Formula	Space group	Case	Theory	Result	measured
AlGaP2	Cm	Cm order with 50% unlike pairs	PBEsol	energy relative to the Cm order with 44% unlike pairs 0.333 meV/atom	-
Cr2MnO4	I41md	-	WC	magnetic moment 0.0 μB per atom	Cr2MnO4 (spinel, Fd-3m): saturation moment per atom 0.171 μB (4 K)
Ga3InSSe3	P3m1	-	r2SCAN+rVV10	electron effective mass 0.15 electron masses	-
CdO10S2V2	Fddd	-	PBE+U	lattice constant a 7.577 Å; lattice constant b 11.76 Å; lattice constant c 16.41 Å	-